Computed values

r2SCAN+rVV10 with HSE06 band edges gives cubic C(100) covered by GaAs(100) a valence-band offset (GaAs minus C) of 0.79 eV and a conduction-band offset (GaAs minus C) of -3.21 eV. In the lab, C on GaAs shows a Schottky barrier for electrons of 0.79 eV (transferred CVD graphene contact, zero bias, thermionic emission J-V-T).
r2SCAN + SOC predicts that NiRh₂Pt₉ (P4/mmm, #123) has a magnetic anisotropy energy density of -1.31 MJ/m³ and a magnetocrystalline anisotropy (MCA) of -0.48 meV per magnetic atom.